DFT results

* YAl3N4 [Cm], Ta on Y's site, an ordered alloy: HSE06 hybrid DFT nearest-neighbour Ta–N distance, charge state +2 1.91 Å, Ta displacement from the ideal lattice site, charge state +2 0.03 Å, nearest-neighbour Ta–N distance, charge state +1 1.94 Å, Ta displacement from the ideal lattice site, charge state +1 0.17 Å, nearest-neighbour Ta–N distance, charge state 0 1.94 Å, Ta displacement from the ideal lattice site, charge state 0 0.28 Å
* AlN (aluminum nitride), tantalum interstitial defect (Ta_i): HSE06 hybrid DFT (remark: the guest may have taken a host atom's site) nearest-neighbour Ta–N distance, charge state +4 1.95 Å
* InN (indium nitride), indium-site tantalum (Ta_In): DD-RSH-CAM nearest-neighbour Ta–N distance, charge state +2 1.95 Å, Ta displacement from the ideal lattice site, charge state +2 0.01 Å